DFT results

Calculations on Mn$_{6}$AuAlC$_{2}$ (space group P4/mmm, no. 123) with MACE-MPA-0 (machine-learned potential) yield an elastic stiffness c44 of 82.17 GPa.

Calculations on Ga$_{5}$P$_{2}$As$_{2}$Sb (space group R3m, no. 160) with PET-OMAD-S (machine-learned potential) yield an elastic stiffness c44 of 32.18 GPa.